r²SCAN predicts that an O atom (bonded to 1 In, 1 Ga and 1 Zn; 3.67 Å from the defect) at interstitial H (charge -1; as H on metal; nearest metals In at 1.8 Å, Zn at 1.8 Å, Ga at 2.8 Å, In at 2.9 Å and Zn at 3.0 Å) in non-crystalline In–Ga–Zn oxide with [In]:[Ga]:[Zn] = 4:2:3 (remark: such values missed their lab check; a learned potential made the glass; usually not the lowest form at this charge) has a ¹⁷O quadrupolar coupling constant C_Q of 4.26 MHz and an EFG asymmetry parameter η of 0.27.
HISS gives interstitial Cl in amorphous In-Ga-Zn oxide (In:Ga:Zn = 5:1:6) (at a site where it rests at charge -1 as a chloride ion, with Cl bonded to Zn at 2.44 Å, Zn at 2.49 Å, In at 2.63 Å, In at 2.68 Å, Fermi level at the conduction band minimum, against ½Cl2) (remark: a learned potential made the glass; not checked against measurements; one site in one model) an E_f (q = -1) of -0.23 eV.
GGA-PBEsol predicts that orthorhombic PdTiSi (space group Pnma) (r2SCAN-relaxed structure, b < a < c) has a G/A (ballistic) across (111) of 0.0809 ×10¹⁵ S/m².
vdW-DF2 predicts that SiMeCl3 adsorbed on bare Co(0001) (non-dissociative adsorption, θ = 1.19 nm⁻²) (remark: the same calculation in r2SCAN+rVV10 missed its lab check; at best metastable, as a reacted form is lower in r2SCAN+rVV10) has an energy of adsorption, negative when adsorption is favorable of -0.39 eV.
transition-state theory on rev-vdW-DF2//r²SCAN+rVV10 gives the reaction O-H* + SiH(NMe2)3 → O-Si(NMe2)3* + H2 (first ligand exchange) on amorphous SiO2 with a surface OH density of 4.1 nm⁻² (A_cell = 1.45 nm²) (remark: r2SCAN+rVV10 missed its lab check on barriers; one patch of a glass that a learned potential made) a log10(k_f/s⁻¹) at 100 °C starting from the adsorbed pre-reaction complex of -8.2, a log10(k_f/s⁻¹) at 200 °C starting from the adsorbed pre-reaction complex of -3.6, a log10(k_f/s⁻¹) at 300 °C starting from the adsorbed pre-reaction complex of -0.6 and a log10(k_f/s⁻¹) at 400 °C starting from the adsorbed pre-reaction complex of 1.5.
BEEF-vdW on rescaled rev-vdW-DF2 geometries gives F substituting for one Co atom at a depth of 0.1 Å in Co/Si-terminated CoSi(100) (off-site relaxation of F) (remark: the same calculation in rev-vdW-DF2 missed its lab check on pure metals; the clean slab may be magnetic; metastable, as the impurity lies lower away from the site) a ΔE_sub for μ(F) = E(HF gas) − ½ E(H2 gas) and μ(Co) = E(FM solid Co) of 0.03 eV.
HSE06 on r²SCAN geometries gives an In atom (bonded to 5 O at 2.07 to 2.30 Å) in amorphous InGaZnO4 of low density (4.75 g/cm³) (defect-free, quenched sample 5) (remark: such values missed their lab check, which had only other elements; a learned potential made the glass) a QCC C_Q for In-115 of -223 MHz.
RPBE//rev-vdW-DF2 gives OH adsorbed on Si-terminated tetragonal MoSi2(112) precovered with 14.5 O per nm² (1.24 nm² cell) (remark: the same calculation in rev-vdW-DF2 missed its lab check on clean surfaces; the surface itself rearranges; the layer rearranges into a lower form than its reference; the layer has a lower arrangement that the search missed; may include a further rebuilding of the surface) a formation energy relative to H2O(g) and H2(g) of -0.55 eV and an E_ads − E_ads(clean surface), positive if weaker of 0.54 eV.
HISS gives interstitial H near the interface of amorphous Al2O3 on amorphous SiO2 (1.5 Å into the amorphous SiO2 from interface 2, bonded to 1 O at charge +1, bonded to 1 Al at charge -1) (remark: one site in one model; its depth differs with its charge; the same calculation in HSE06 missed its lab check) a spacing of the (q/q−1) and (q+1/q) charge transition levels, U_eff = ε(q/q−1) − ε(q+1/q), at q = 0 of -3.90 eV.
transition-state theory on rev-vdW-DF2//r²SCAN+rVV10 gives the reaction O-H* + Ru(dmbd)(CO)3 → O-Ru(CO)3(dmbd·H)* (Ru(dmbd)(CO)3 = tricarbonyl(2,3-dimethylbutadiene)ruthenium) on amorphous TiO2 with 4.1 OH/nm² (cell footprint 1.46 nm², gas pressure set to 10 Pa) (remark: this method missed its lab check on sticking probabilities; a lower path may exist; one patch of a glass that a learned potential made) an activation energy for reaction out of the adsorbed state from the Arrhenius equation at 250 °C of 0.65 eV, a log k (base 10, k in s⁻¹) for the surface reaction from the adsorbed state at 250 °C of 6.3, a log10 of the backward rate constant (s⁻¹) at 250 °C of 10.6 and a log10 of the one-way (forward) rate per site in s⁻¹ at 250 °C, with no reverse reaction of -1.0.
LAK + Boltzmann transport with a constant mean free path predicts that orthorhombic NiYGe2 (space group Cmcm) (r2SCAN-optimized geometry with lattice parameters a < c < b) (remark: not checked against measurements) has a transverse Lorentz-force magnetoresistance Δρ/ρ (mean over three axes, B × MFP = 100 T nm) of 2.2 %, a transverse Lorentz-force magnetoresistance Δρ/ρ (mean over three axes, B × MFP = 1000 T nm) of 47 %, a longitudinal orbital magnetoresistance Δρ/ρ at Bℓ = 100 T nm, averaged over three axes of 0.93 % and a longitudinal orbital magnetoresistance Δρ/ρ at Bℓ = 1000 T nm, averaged over three axes of 17 %.
r²SCAN+rVV10 gives a surface Rh atom (bonded to 9 Rh, and to O of the adsorbate; 0.1 Å above the adsorbate-free surface's top heavy atom; one of 3 alike) beside intact adsorbed Si(OEt)4 on pristine rhodium (111) substrate (adsorbed at an areal density of 1.01/nm²) a smallest bond length d(Rh–Rh) of 2.67 Å, a longest Rh–Rh bond length of 2.72 Å and a surface–adsorbate Rh–O bond length of 2.34 Å.